Calculated properties

hybrid DFT (HSE06) run on Pt2AuZn6 (space group C2/m), (100) surface, 8.1 Å film (remark: doubtful: it includes the strain energy of another functional's geometry) finished: specific surface energy = 1.45 J/m2
MACE-MPA-0 (machine-learned potential) run on yttrium lutetium oxide (YLuO₃) (space group R-3, #148), (0001) surface plane, 5.0 Å slab finished: specific surface energy = 1.44 J/m2
hybrid DFT (HSE06) run on Fe-Co-Ga compound FeCo₃Ga₂ (space group P4/mmm, #123), (101) surface plane, 8.1 Å slab (remark: doubtful: it includes the strain energy of another functional's geometry) finished: specific surface energy = 1.86 J/m2
AM05 run on sodium silver chloride (NaAg₂Cl₃) (space group I4/mmm, #139), (100) surface plane, 5.8 Å slab (remark: doubtful: it includes the strain energy of another functional's geometry) finished: specific surface energy = 0.38 J/m2
DFT (r2SCAN) run on Nb2GaC (space group R-3m), (11-20) surface, 4.7 Å film finished: specific surface energy = 2.40 J/m2
optPBE-vdW run on Nb-Mo compound NbMo (space group Fd-3m, #227), (311) surface plane, 7.7 Å slab (remark: doubtful: it includes the strain energy of another functional's geometry) finished: specific surface energy = 2.99 J/m2
hybrid DFT (HSE06) run on gold rhodium oxide (AuRhO₂) (space group P6₃/mmc, #194), (10-10) surface plane, 13.3 Å slab finished: specific surface energy = 1.14 J/m2
SevenNet-l3i5 (machine-learned potential) run on Fe-Co compound Fe₂Co (space group I4/mmm, #139), (110) surface plane, 4.0 Å slab finished: specific surface energy = 1.71 J/m2
DFT (PBEsol) run on fergusonite NbLuO₄(110) surface (space group C2/c, #15), 4.7 Å slab finished: specific surface energy = 1.06 J/m2
HSEsol run on Ta-Mo-Cr compound Ta₃Mo₄Cr (space group P4/mmm, #123), (110) surface plane, 11.1 Å slab (remark: doubtful: it includes the strain energy of another functional's geometry) finished: specific surface energy = 3.21 J/m2
DFT-LDA run on zirconium titanium nitride (Zr₃TiN₄) (space group I4/mmm, #139), (100) surface plane, 11.2 Å slab (remark: doubtful: it includes the strain energy of another functional's geometry) finished: specific surface energy = 1.79 J/m2
DFT (r2SCAN) run on Cu-Al compound Cu₅Al (space group P-62m, #189), (10-10) surface plane, 7.6 Å slab finished: specific surface energy = 1.81 J/m2
BEEF-vdW run on Mo-Rh compound MoRh₂ (space group Pnma, #62), (001) surface plane, 8.2 Å slab (remark: doubtful: it includes the strain energy of another functional's geometry) finished: specific surface energy = 2.80 J/m2
DFT (r2SCAN) run on gold silver sulfide (AuAg₂S₂) (space group I4/mmm, #139), (101) surface plane, 10.8 Å slab finished: specific surface energy = 0.40 J/m2
DFT (r2SCAN) run on ScTiIrNi (space group F-43m), (110) surface, 6.6 Å film finished: specific surface energy = 1.63 J/m2
r²SCAN+SOC run on calcium antimonide (CaSb) (space group R3m, #160), (11-20) surface plane, 9.7 Å slab (remark: doubtful: it includes the strain energy of another functional's geometry) finished: specific surface energy = 0.75 J/m2
hybrid DFT (HSE06) run on Ti-Rh-Pt compound Ti₃Rh₂Pt₂ (space group C2/m, #12), (001) surface plane, 12.6 Å slab (remark: doubtful: it includes the strain energy of another functional's geometry) finished: specific surface energy = 2.07 J/m2
DFT (PBEsol) run on Mn-Co-Al compound Mn₄CoAl₅ (space group P4/mmm, #123), (110) surface plane, 3.9 Å slab finished: specific surface energy = 2.20 J/m2
hybrid DFT (HSE06) run on Ti2CuH2 (space group I4/mmm), (100) surface, 6.2 Å film (remark: doubtful: it includes the strain energy of another functional's geometry) finished: specific surface energy = 1.80 J/m2
DFT-LDA run on Zn2HfO4 (space group Pbam), (010) surface, 14.4 Å film (remark: doubtful: it includes the strain energy of another functional's geometry) finished: specific surface energy = 0.57 J/m2
WC run on barium molybdenum fluoride (BaMo₂F₈) (space group Immm, #71), (010) surface plane, 8.3 Å slab (remark: not the ground state; doubtful: it includes the strain energy of another functional's geometry) finished: specific surface energy = 0.10 J/m2
PET-OMat-S (machine-learned potential) run on Pd-Ni compound PdNi₃ (space group C2/m, #12), (010) surface plane, 5.2 Å slab finished: specific surface energy = 2.05 J/m2
r²SCAN+rVV10+SOC run on lead tin telluride (PbSn₂Te₃) (space group Immm, #71), (100) surface plane, 11.2 Å slab (remark: doubtful: it includes the strain energy of another functional's geometry) finished: specific surface energy = 0.44 J/m2
DFT (r2SCAN) run on Mg-Ag-Al compound MgAg₄Al₂ (space group R-3m, #166), (0001) surface plane, 13.9 Å slab finished: specific surface energy = 0.76 J/m2